Compound & Space group & Case & Functional & Result \\
\hline
TiMo2NbC4 & Pmm2 & - & PBEsol & elastic-constant Debye temperature T$_D$ 778.1 K \\
Sr$_2$AgAuNi$_2$Si$_4$ & C222 & - & r2SCAN & formation energy from the elements -0.4 eV/atom \\
ordered WSe$_{0.5}$STe$_{0.5}$ & Cm & +1% [001] uniaxial strain, lateral dimensions fixed & BEEF-vdW & calculated band gap 0.4 eV \\
Ga$_4$BAs$_5$ & R3m & uniaxial strain ∥ [11$\bar{2}$0]: +0.5% & GFN1-xTB (tight binding) & cell volume per atom 22 A^3/atom \\
ordered Sr$_{0.5}$Ca$_{0.5}$F$_2$ & R$\bar{3}$m & - & PET-MAD-S 1.6 (machine-learned potential) & cell volume per atom 15 A^3/atom \\
LaPtAsO6 & P312 & on the lattice of LaPtSbO6 & LDA & ε$_s$ 17 \\
Fr2RbBiF6 & Fm-3m & - & HSE12 & calculated band gap 6.3 eV \\
AuInTe$_2$ & P1 & (001) in-plane biaxial strain of -1.6% & HSE06 & cell volume per atom 33 A^3/atom \\